Calculated properties

With DFT-PBEsol, we obtain for Al$_{4}$Sn$_{2}$TeS (#82) an arithmetic mean of the Voigt and Reuss shear moduli of 24.22 GPa, a modulus of elasticity (Hill average) of 62.59 GPa, a C$_{11}$ of 70.77 GPa, a C$_{12}$ of 41.77 GPa and a C$_{13}$ of 38.40 GPa.
Calculations on Sr$_{2}$SCl$_{2}$ (#166) with vdW-DF3-opt2 yield a V/N of 29 Å^3/atom.
With DFT-HSE06, we obtain for Ba$_{3}$MgO (#221) a N(E) within ~0.2 eV of E$_{F}$ of 0.778 states/eV per atom.
Calculations on Mg$_{2}$Cd$_{5}$Se$_{2}$Te$_{5}$ (#160) with SevenNet-0 (machine-learned potential) (remark: without LO-TO splitting) yield an ω$_{max}$(Γ) of 267 cm-1.
Calculations on Co4CdInGe4 (C2/m) with DFT-PBEsol yield a N(E) within ~0.4 eV of E$_{F}$ of 0.696 states/eV per atom, an arithmetic mean of the Voigt and Reuss shear moduli of 44.21 GPa, a modulus of elasticity (Hill average) of 119.5 GPa, a frequency of the highest optical mode at Γ in the computed cell of 320.4 cm-1, a Poisson's ratio (Voigt–Reuss–Hill average) of 0.351 and a polycrystalline longitudinal elastic wave velocity v$_{l}$ of 4.772 km s⁻¹.
Calculations on CsRbSbF$_{5}$ (#38) (+1.6% equibiaxial strain in (100), other strain components zero) with DFT-PBEsol (remark: without LO-TO splitting) yield an ω$_{max}$(Γ) of 520 cm-1.
With vdW-DF3-opt2, we obtain for Zr$_{2}$InN (#160) a V/N of 17 Å^3/atom.
Calculations on Cd$_{3}$HgZn$_{3}$Se$_{7}$ (#160) (in the unit cell of Cd$_{3}$HgZn$_{3}$S$_{7}$) with DFT-HSE06 yield a calculated E$_{g}$ of 1.3 eV.
Calculations on ZnPb2S3 (Immm) with DFT-r2SCAN (remark: without LO-TO splitting) yield an ω$_{max}$(Γ) of 254 cm-1.
With DFT-r2SCAN, we obtain for delta1-MoN (shear strain of +2.4% between the [11$\bar{2}$0] and [0001] directions) a mean nearest-neighbor separation of 2.157 angstrom, a d$_{min}$(N–first shell) of 2.157 angstrom and a longest N–X distance (X = first-shell neighbor) of 2.202 angstrom.
With DD-r2SCANH, we obtain for zinc-blende AlP (F-43m) (+2% uniaxial strain along [110], other dimensions held) a calculated E$_{g}$ of 2.4 eV. Experimentally, unstrained AlP (cubic, F-43m) has a band gap of 2.42 eV.
Calculations on Be$_{2}$V (#194) (in the unit cell of Be$_{2}$Mo) with DFT-PBEsol yield a N(E) within ~0.4 eV of E$_{F}$ of 0.867 states/eV per atom.